Simulation summary

## Co3IrSb4TeSe3 (R3, no. 146)
revPBE0 results
remark: doubtful: it includes the strain energy of another functional's geometry
energy of mixing ΔE_mix (reference states: Ir4Sb4TeSe3 and Co4Sb4TeSe3, both in space group R3): -1.200 meV per atom